Computed values

Al (Fm-3m), (111) surface, 14.0 Å film by MACE-MPA-0 (machine-learned potential) → surface energy γ 0.8 J/m^2 [expt.: Al (fcc, Fm-3m): mean surface energy = 1.14 J/m²]
ordered W₀.₅Mo₀.₅O₂ (#8) by PET-MAD-S 1.6+D3(BJ) (machine-learned potential) (remark: without LO-TO splitting) → highest phonon wavenumber at q = 0 (without LO–TO splitting) 747 cm⁻¹
(100)-oriented MnP-type nickel germanide surface, 5.4 Å thick by DFT-PBE → surface energy γ 1.5 J/m^2
Zn2SSe (P3m1), (11-20) surface, 7.8 Å film by DFT-PBEsol → ionization potential (IP) 6.0 eV